RbSbB6O12 (space group No. 148) / r2SCAN+rVV10 / static permittivity: 4.5
HgPt3Se2 (space group No. 166) / r2SCAN+D4 / density: 11.15 g/cm³ / energy above competing phases: 214 meV/atom / states at Fermi level: 0.36 per eV per atom
YBi2Te (space group No. 129) / r2SCAN+rVV10 / net moment: 0.00 μB/atom
antifluorite Na2Se (space group No. 225) / HSE / calculated band gap: 3.00 eV
Pb3(CN2)S2 (space group Cmc21) / r2SCAN+rVV10 / density: 7.07 g/cm³ / energy above competing phases: 61 meV/atom / cohesive energy: 4.38 eV/atom
Na2HfCl6 (space group No. 162) / HSE / calculated least direct gap: 5.56 eV
NaSb3F10 (space group No. 173) / rev-vdW-DF2 / net moment: 0.00 μB/atom
LiMo2Al5 (space group No. 123) / r²SCAN / highest vibration at Γ, without the longitudinal shift: 519 cm⁻¹ / lowest optical vibration: 153 cm⁻¹ / root-mean-square frequency of the vibrations: 304 cm⁻¹